Simulation summary

## Ta$_4$ZrC$_5$ [Immm]
PET-OMAD-S (machine-learned potential) results
bulk elastic modulus: 288 GPa

## AlGa$_7$Sb$_2$PAs$_5$ [Pm]
PET-MAD-S 1.6 (machine-learned potential) results
bulk elastic modulus: 62 GPa

## GaAlP2 [R3m]
GFN1-xTB (tight binding) results
bulk elastic modulus: 68 GPa

## HfZr3O8 [P1]
PBEsol results
bulk elastic modulus: 212 GPa

## Ge
PET-MAD-S 1.6 (machine-learned potential) results
bulk elastic modulus: 60 GPa
lab value: bulk modulus 77.2 GPa (isothermal)

## Ta2WMo2 [Fmmm]
PET-OMAD-S (machine-learned potential) results
bulk elastic modulus: 229 GPa

## Ga$_3$InMg$_2$O$_8$ [R$\bar{3}$m]
SevenNet-l3i5 (machine-learned potential) results
bulk elastic modulus: 151 GPa

## Al$_2$Zr$_3$Hf$_3$N$_2$ [Amm2]
PET-OMAD-S (machine-learned potential) results
bulk elastic modulus: 132 GPa

## MnSTe [Pca2$_1$]
MACE-MPA-0 (machine-learned potential) results
bulk elastic modulus: 34 GPa

## Ni$_2$CeSiGe [I4mm]
SevenNet-l3i5 (machine-learned potential) results
bulk elastic modulus: 123 GPa

## Pb$_2$Na$_3$ [C2/m]
PET-OMat-S (machine-learned potential) results
bulk elastic modulus: 17 GPa

## IrCuAl4 [I422]
SevenNet-0 (machine-learned potential) results
bulk elastic modulus: 110 GPa

## CaCO [I4mm]
MACE-MPA-0 (machine-learned potential) results
bulk elastic modulus: 93 GPa

## MoSeTe [R3m]
PET-OMAD-S+D3(BJ) (machine-learned potential) results
bulk elastic modulus: 89 GPa

## FeAlCo$_2$ [P4/mmm]
PBE results
bulk elastic modulus: 186 GPa

## PbSnBa$_4$O$_8$ [P2/m]
MACE-MPA-0 (machine-learned potential) results
bulk elastic modulus: 79 GPa